First-principles data

MACE-MPA-0 (machine-learned potential) predicts that Hf2Zr3VN6 in C2 (-1.5% uniaxial strain along [010]) has an atomic volume of 11.5 Å³ per atom.
DFT (PBEsol) gives Mg3MnO6Zn2 in P3m1 (remark: not the ground state) an atomic volume of 12.1 Å³ per atom.
DFT (PBEsol) gives MgPbSSe in R3m an atomic volume of 29.2 Å³ per atom.
SevenNet-l3i5+D3(BJ) (machine-learned potential) predicts that Na3TiF8 in Cmcm has an atomic volume of 14.3 Å³ per atom.